DFT results

rMS-RPBEl gives Mn₂RuGaN in P4/mmm, #123 a magnetic moment of 1.07 Bohr magnetons per atom.
DFT (PBEsol) predicts that HgMg₂S₃ in P3m1, #156 has a volume per atom of 23.5 A^3/atom.
DFT (r2SCAN) gives Sc₃AlO in Pm3̄m, #221 (+3% biaxial strain in the (111) plane) a calculated electronic band gap of 0.00 eV.
PET-OMat-S (machine-learned potential) predicts that ordered Cd₀.₇₅Hg₀.₂₅Se₀.₂₅Te₀.₇₅ in P3m1, #156 has an isotropic shear modulus μ (Hill approximation) of 13.78 GPa, a modulus of elasticity (Hill average) of 36.63 GPa, an elastic modulus C11 of 55.90 GPa, an elastic modulus C12 of 29.91 GPa, an elastic modulus C13 of 21.47 GPa and an elastic modulus C33 of 63.38 GPa.
MACE-MPA-0 (machine-learned potential) predicts that Fe5Pt4Ni in Pmmm has a volume per atom of 13.6 A^3/atom.
DFT-LDA gives V2PdCu in P4/mmm a K_0 of 228 GPa.
SevenNet-0 (machine-learned potential) predicts that SrCd₅Bi₄ in P3̄m1, #164 (+1% uniaxial strain along [11-20]) (remark: doubtful: the cells may differ in a second way, such as a distortion that only some of them made, so their differences needn't come from the stated change) has an energy relative to the unstrained structure of -0.385 meV atom⁻¹ and a uniaxial stress (+ tensile, − compressive) of 0.121 GPa.
hybrid DFT (HSE06) gives Sc₂PdGa₂ in P4/mbm, #127 a volume per atom of 18.2 A^3/atom.